First-principles data

Formula  Symmetry  Theory  Total magnetic moment per atom [μB per atom]
LiPtSi (lithium platinum silicide)  P4/nmm  GGA-PBE  0.00